Calculated properties

InAl2NP2 in Imm2, neutral Vac(P), 30-atom cell, from the pure elements by DFT-HSE06 (remark: doubtful: it includes the strain energy of another functional's geometry) → defect formation energy 3.81 eV
MnAu5Al in P4/mmm, Re(Mn), 1 in 4 by DFT-r2SCAN → lattice constant a 4.191 Å, lattice constant c 7.027 Å, mean distance from the doped site to its 12 nearest neighbours 2.904 Å, change in volume per atom -0.101 %